[LDA] Pd2AuCoSn4 [P-3m1] (remark: doubtful: it includes the strain energy of another functional's geometry): formation energy = -0.34 eV per atom
[WC] AlNaS2 [R-3m] (remark: doubtful: it includes the strain energy of another functional's geometry): formation energy = -1.07 eV per atom
[rMS-RPBEl] MoWO5 [Pmma] (remark: doubtful: it includes the strain energy of another functional's geometry): formation energy = -1.67 eV per atom
[PBEsol] CuMgKS2 [P2/c]: formation energy = -1.01 eV per atom
[r2SCAN+SOC] BiY4S3 [I4/mmm]: formation energy = -1.88 eV per atom
[SevenNet-l3i5 (machine-learned potential)] In2PdCe [Cmcm]: formation energy = -0.59 eV per atom
[PBEsol+SOC] SrCaPt6Al4 [P6/mmm] (remark: doubtful: it includes the strain energy of another functional's geometry): formation energy = -0.98 eV per atom
[PET-OMat-S (machine-learned potential)] CoNi2Ge4 [R-3m]: formation energy = -0.18 eV per atom
[r2SCAN] Hg3Cd2Te5 [R-3m] (remark: doubtful: it includes the strain energy of another functional's geometry): formation energy = -0.16 eV per atom
[HSE06] HgCdCu4Cl8 [Amm2]: formation energy = -0.76 eV per atom
[PET-OMat-S+D3(BJ) (machine-learned potential)] Al3Ga3InSb7 [R3m]: formation energy = -0.06 eV per atom
[PET-OMat-S (machine-learned potential)] Ga3CuPd4La2 [P-4m2]: formation energy = -0.74 eV per atom
[HSE06] PtSbS [P213]: formation energy = -0.48 eV per atom
[HSE06] Rh2CoPtAl4 [R-3m]: formation energy = -1.13 eV per atom
[rVV10] Mn2CrMgB4 [Pmmm]: formation energy = -0.31 eV per atom
[PBEsol] Sr3Ru2S7 [I4/mmm]: formation energy = -1.05 eV per atom
[r2SCAN] Ti2TaSi3C6 [P3m1]: formation energy = -0.15 eV per atom
[TM] SnPb7S6Se2 [P2/m] (remark: doubtful: it includes the strain energy of another functional's geometry): formation energy = -0.57 eV per atom
[r2SCAN-L] SnZrHfTe6 [P3m1] (remark: doubtful: it includes the strain energy of another functional's geometry): formation energy = -0.70 eV per atom
[SevenNet-0 (machine-learned potential)] Co2ReSi [Fm-3m]: formation energy = -0.13 eV per atom
[r2SCAN] Al4NP2As [Pmm2]: formation energy = -0.76 eV per atom
[HSE06] MoTa2Ti [F-43m] (remark: doubtful: it includes the strain energy of another functional's geometry): formation energy = 0.04 eV per atom
[HSE06] Sb4Te3 [R-3m] (remark: doubtful: it includes the strain energy of another functional's geometry): formation energy = -0.08 eV per atom
[LDA] Bi3SbSe2Te4 [Pm] (remark: doubtful: it includes the strain energy of another functional's geometry): formation energy = -0.23 eV per atom
[PBEsol] CaSc2Te4 [I422]: formation energy = -1.06 eV per atom
[PET-OMAD-S (machine-learned potential)] Cu4Y2Sb5 [I4/mmm]: formation energy = -0.44 eV per atom
[MACE-MPA-0 (machine-learned potential)] Cd4GeSiO8 [P2/m]: formation energy = -1.61 eV per atom
[AM05] HgZnCdMgTe4 [Pmm2]: formation energy = -0.44 eV per atom
[optB86b-vdW] SrScSb [I4/mmm] (remark: doubtful: it includes the strain energy of another functional's geometry): formation energy = -0.84 eV per atom
[r2SCAN] Pt2CoRh21 [Immm]: formation energy = 0.00 eV per atom
[PBEsol] GaLi3 [Fm-3m]: formation energy = -0.21 eV per atom
[rev-vdW-DF2] PtSn2TaS8 [P2/m]: formation energy = -0.59 eV per atom